Simulation summary

With r2SCAN-D4//ωB97X-D3(BJ), we obtain for the silylation channel of the gas-phase VOCl3 + SiH4 reaction leading to VO(SiH3)Cl2 + HCl (remark: not checked against measurements) an activation enthalpy at 298 K (from separated reactants, singlet path) of 152.6 kJ/mol.